DFT results

diamond cubic Si, defect pair of a substitutional C dopant and a H interstitial defect, spin magnetic moments of 1 and 0 μB in charge states 0 and -1, respectively by HISS (remark: such values missed their lab check) → PL FWHM (0 K, hole capture, initial charge -1) 0.15 eV
B1 MgO, P at the O position, spin magnetic moments of 1 and 0 μB in charge states +4 and +3, respectively by HSE06 hybrid DFT (remark: it has rearranged away from the named sites; one charge is never the lowest (negative U); an unsure charge correction; such values missed their lab check) → free-to-bound emission linewidth at 0 K (electron capture in charge state +4) 0.71 eV
ferroelectric orthorhombic HfO2, Ta at the Hf position, spin magnetic moments of 0 and 1 μB in charge states +1 and 0, respectively by DD-r2SCAN (remark: such values missed their lab check) → free-to-bound emission linewidth at 0 K (electron capture in charge state +1) 0.54 eV, PL FWHM (0 K, hole capture, initial charge 0) 0.55 eV
4H-SiC in P63mc, B on Si's site next to a vacancy of C, on the hexagonal site of C and the quasi-cubic site of Si, net spin 0 μB at charge +1 and 1 μB at charge 0, in a metastable form at charge +1 by HISS (remark: such values missed their lab check) → free-to-bound emission linewidth at 0 K (electron capture in charge state +1) 0.36 eV, PL FWHM (0 K, hole capture, initial charge 0) 0.40 eV
zinc blende Si0.5Ge0.5, Mn at the Si position, ordered compound, not a random alloy, M_tot(q = -1) = 4 μB, M_tot(q = -2) = 5 μB by HISS (remark: such values missed their lab check) → free-to-bound emission linewidth at 0 K (electron capture in charge state -1) 0.12 eV, PL FWHM (0 K, hole capture, initial charge -2) 0.11 eV
wurtzite GaN, Cu at the Ga position, spin magnetic moments of 2 and 1 μB in charge states 0 and -1, respectively by HSE06 hybrid DFT (remark: such values missed their lab check) → PL FWHM (0 K, hole capture, initial charge -1) 0.35 eV
w-AlN, antisite N on the Al sublattice, overall spin moment 0 μB when the defect charge is 0, 1 μB when it is -1, metastable arrangement when it is 0 by HISS (remark: a lower electronic state was found; such values missed their lab check) → free-to-bound emission linewidth at 0 K (electron capture in charge state 0) 0.65 eV, PL FWHM (0 K, hole capture, initial charge -1) 0.62 eV
beta-Si3N4 in P63/m, No. 176, Re at the Si position, spin magnetic moments of 1 and 2 μB in charge states +2 and +1, respectively by HSE06 hybrid DFT (remark: such values missed their lab check) → free-to-bound emission linewidth at 0 K (electron capture in charge state +2) 0.50 eV
alpha-quartz SiO2, defect pair of a F interstitial defect and a H interstitial defect, spin magnetic moments of 1 and 0 μB in charge states -1 and -2, respectively by DD-r2SCAN (remark: one charge is never the lowest (negative U); the pair isn't bound at some charges; such values missed their lab check) → PL FWHM (0 K, hole capture, initial charge -2) 0.72 eV
α-Ge, Zn interstitial defect, spin magnetic moments of 1 and 0 μB in charge states +1 and 0, respectively by r2SCAN meta-GGA (remark: such values missed their lab check) → free-to-bound emission linewidth at 0 K (electron capture in charge state +1) 0.03 eV, PL FWHM (0 K, hole capture, initial charge 0) 0.03 eV
monoclinic ZrO2 in P21/c, No. 14, Ru at the Zr position, spin magnetic moments of 2 and 1 μB in charge states 0 and -1, respectively by HISS (remark: such values missed their lab check) → free-to-bound emission linewidth at 0 K (electron capture in charge state 0) 0.58 eV
α-Al2O3, Os at the Al position, spin magnetic moments of 2 and 3 μB in charge states +3 and +2, respectively by HISS (remark: such values missed their lab check) → free-to-bound emission linewidth at 0 K (electron capture in charge state +3) 0.77 eV
InGaZnO4 in P2/m, vacancy of Zn, with its cations ordered, net spin 0 μB at charge 0 and 1 μB at charge -1, in a metastable form at charge 0 by DD-r2SCAN (remark: one charge is never the lowest (negative U); may be a broken-symmetry spin state; such values missed their lab check) → free-to-bound emission linewidth at 0 K (electron capture in charge state 0) 0.46 eV